DFT results

Sn(100) on Sr-ended SrHfO3(101) (orthorhombic perovskite structure)
functional: r2SCAN+rVV10 with HSE06 band edges
Schottky barrier height for electrons: 2.39 eV

P21/c Pt5Se4(001) on Fd-3m Si(110)
functional: r2SCAN+rVV10 with HSE06 band edges
remark: this method failed a lab check: a barrier's change between two metals on one substrate
Schottky barrier height for electrons: 0.54 eV
Schottky barrier height for holes: 0.57 eV

As_Si substitutional impurity at the IrSi(001)∥Si(111) interface, 1.3×10¹⁴ per cm²
functional: DFT-r2SCAN
remark: an idealized interface; this method failed its lab check
electron barrier height: 0.12 eV
hole Schottky barrier height: 0.66 eV

Cd on ZnTe(110)
functional: r2SCAN with HSE06 band edges
remark: this method failed a lab check: a barrier's change between two contacts on one III–V crystal; this method failed a lab check: a barrier's change between two nitrides or other such compounds on Si or Ge
Schottky barrier height for electrons: 1.27 eV
Schottky barrier height for holes: 0.69 eV